DFT results

Crystal, Space group, System, Functional, Remark, Result
gallium nitride, -, "(10-10) facet, d_slab = 13.8 Å", DFT (r2SCAN), doubtful: it includes the strain energy of another functional's geometry, surface energy σ 1.9 J m-2
ordered W₀.₅Mo₀.₅TeSe, -, 2D sheet, DFT (PBE), -, calculated VBM–CBM gap 1.3 eV
ordered Mg₀.₇₅Zn₀.₂₅F₂, Immm, -, SevenNet-l3i5+D3(BJ) (machine-learned potential), -, B0 96 GPa
Al₅N₂P₂As, R3m, -, SevenNet-0 (machine-learned potential), -, E_form -0.6 eV/atom
ordered GeS₀.₅Te₀.₅, R3m, -, rev-vdW-DF2, -, unit-cell edge length a 4.016 Å; c lattice constant 20.49 Å
Zn₂Cd₃MgO₆, P3m1, "copper substituting for zinc (CuZn) (site 2 of 2), 25% Cu-doped", WC, -, net μ_spin per cell 0.938 Bohr magnetons; largest single-site spin moment (m_max) 0.541 Bohr magnetons
WNbO₄, I-4m2, -, optB86b-vdW, -, D(E) averaged from about 0.2 eV below to about 0.2 eV above EF 0.247 states/eV per atom
NbTiO₄, Cmmm, "(100) facet, d_slab = 6.6 Å", CHGNet 0.3.0 (machine-learned potential), -, surface energy σ 0.4 J m-2
Fe3CoPtNi, Amm2, "(010) surface, 3.7 Å film", DFT (PBE), -, surface energy σ 2.2 J m-2
Bi₃Te₂Se, P3m1, "chlorine substituting for selenium (ClSe) (site 1 of 2), 1 in every 6 substituted", DFT (LDA), doubtful: it includes the strain energy of another functional's geometry, ΔE_sub -0.3 eV
WTaTi₂N₂, P4mm, "neutral missing titanium atom (VTi) (site 1 of 2), 24-atom host supercell, chemical potentials taken from the elemental phases", PET-OMAD-S (machine-learned potential), -, defect formation energy 2.7 eV
BiSn, Cmce, "(001) facet, d_slab = 13.0 Å", PBE+D3, doubtful: it includes the strain energy of another functional's geometry, surface energy σ 0.6 J m-2